1. indium(III) antimonide-I, F_i: DD-RSH-CAM nearest-neighbour distance dNN of F (neighbour: Sb), charge +1 2.02 Å